Computed values

formula	symmetry	system	functional	lowest As–Zn antisite pair formation energy [eV]
chalcopyrite ZnSiAs2	I-42d	elements: As and Zn	r2SCAN meta-GGA	3.33
NaZnAs (sodium zinc arsenide)	P4/nmm	elements: As and Zn	r2SCAN meta-GGA	3.53